formula, symmetry, system, method, remark, result
manganese cobalt germanide MnCoGe, P-62m, "(10-10) face, d_slab = 10.5 Å", PBEsol+DMFT, -, largest long-lived d-shell local moment in the paramagnetic state 3.530 Bohr magnetons; largest equal-time local magnetic moment of any d shell 3.674 Bohr magnetons
TeSe2, C2, -, HISS, -, computed band gap 1.84 eV
indium gallium aluminum nitride In3GaAl2N6, R3, "neutral In-site vacancy, 24 atoms per supercell", HSE06, -, average outward displacement of the defect's nearest neighbors 0.058 angstrom; displacement d_max of the most displaced host atom 0.175 angstrom
Bi3Se3O, P63/m, "Cl substituting for O, 1 in 4", r2SCAN+D3(BJ), doubtful, substitution energy E_sub 1.12 eV
copper tin chloride Cu2SnCl6, R3, "two-dimensional crystal, 1L", HSE06+BSE, -, exciton binding energy (lowest direct state) 1.226 eV; lowest dipole-allowed exciton energy 1.411 eV
scandium tungsten silicide Sc6WSi7, C2/c, distant pair, r2SCAN, -, pairwise interaction energy ΔE_int (positive = repulsive) -0.150 eV
Si4CGe3, P3m1, "(11-20) surface, 5.5 Å film", r2SCAN+rVV10, -, vacuum work function 4.99 eV
LaRuSn3, I4mm, "(100) surface, 4.7 Å film", r2SCAN+SOC, -, vacuum work function 3.97 eV
HfPdGe, P31m, "Sb substituting for Ge (next to 6 Hf and 3 Pd), 1 in 9", r2SCAN+SOC, -, density of electronic states g(E) within roughly 0.4 eV on either side of the Fermi level 0.316 states/eV per atom
ordered In0.5Ga0.5As, I-42m, "Ge atom occupying an In lattice site (site 1 of 2), on 1 of 8 sublattice sites", PET-OMAD-S (machine-learned potential), -, substitution energy E_sub 0.63 eV
Pb2CGe, R3m, "(11-20) face, d_slab = 6.1 Å", PBEsol, -, vacuum work function 3.35 eV
Ti3Ru intermetallic, P4/mmm, -, r2SCAN+SOC, -, density of electronic states g(E) within roughly 0.4 eV on either side of the Fermi level 1.108 states/eV per atom
pyrite-type PdN2, Pa-3, "Be atom occupying a Pd lattice site, on 1 of 8 sublattice sites", r2SCAN-L, doubtful, substitution energy E_sub 0.04 eV
Co2Ag2Cu3 intermetallic, C2/m, -, EAM (force field), doubtful: it relaxed to a cell whose proportions differ from the given one's by over 8%, atomic volume 13.5 Å3/atom
iridium silicide Ir2Si, Pnma, "(010) face, d_slab = 6.0 Å", PET-MAD-S 1.6 (machine-learned potential), -, surface energy σ 2.27 J/m2
YCo2Ga2 intermetallic, Cmme, "Zr atom occupying an Y lattice site, on 1 of 6 sublattice sites", r2SCAN, -, lattice constant a 5.723 angstrom; b-axis length 5.732 angstrom; c lattice constant 9.493 angstrom; average distance from the impurity site to the 16 nearest atoms 3.079 angstrom; atomic volume change ΔΩ/Ω_0 -1.309 %
yttrium zirconium copper silicide YZrCu4Si4, P4/mmm, "Fe atom occupying a Cu lattice site, with 6.25% iron", PBEsol, -, lattice constant a 3.838 angstrom; c lattice constant 9.911 angstrom; average distance from the impurity site to the 4 nearest atoms 2.255 angstrom; atomic volume change ΔΩ/Ω_0 -0.145 %
ordered InP0.4As0.2Sb0.4, Imm2, "(100) face, d_slab = 6.5 Å", LDA, -, computed band gap 0.45 eV
ZrRuFeSn intermetallic, F-43m, "neutral Fe antisite on the Sn site, 32-site supercell, all Δμ = 0 relative to the elemental phases", r2SCAN, "doubtful: the cells may be in different spin or electronic states, so their differences needn't come from the stated change", defect formation energy 0.71 eV
RhNiSi2, P4mm, "Co substituting for Ni, 1 in 8", r2SCAN, -, density of electronic states g(E) within roughly 0.4 eV on either side of the Fermi level 0.419 states/eV per atom
Y4CuZn2Ga intermetallic, R-3m, "(11-20) face, d_slab = 7.4 Å", HSE03, -, computed band gap 0.00 eV
TiCo2Ni3Al4 intermetallic, P4mm, "Pb atom occupying an Al lattice site (site 3 of 4), on 1 of 16 sublattice sites", HSE06, -, substitution energy E_sub 2.85 eV
Ti6Sn2O, P-3m1, -, SevenNet-l3i5 (machine-learned potential), -, G_VRH 38.35 GPa; E_Hill 103.9 GPa; elastic tensor component C11 161.8 GPa; elastic tensor component C12 96.95 GPa; elastic tensor component C13 88.95 GPa; elastic tensor component C33 205.4 GPa
CoCu2Al4, -, "(100) film, about 12 Å thick (on the ordered crystal's own axes), with Sn for the outermost Al", SCAN+rVV10, -, vacuum work function 4.27 eV